Simulation summary

Ac2AgIn3 (Cm); DFT (r2SCAN); mean atomic volume: 29.6 Å³/atom
AlWSi (I4mm, no. 107); DFT (r2SCAN); mean atomic volume: 14.3 Å³/atom
K3CeSm3S8 (R-3m); r2SCAN+rVV10; mean atomic volume: 28.4 Å³/atom
CuAgK₂Cl₄ (Imma, no. 74); r2SCAN+rVV10; mean atomic volume: 25.8 Å³/atom